compound & space group & case & functional & bulk modulus [GPa] \\
\hline
MgHfTa2O8 & #3 & cell parameters taken from MgTiTa2O8 & PBEsol & 206 \\